Computed values

trigonal NbWSe<sub>3</sub>Te [P3m1, #156] by DFT-LDA => volume 21.1 Å³/atom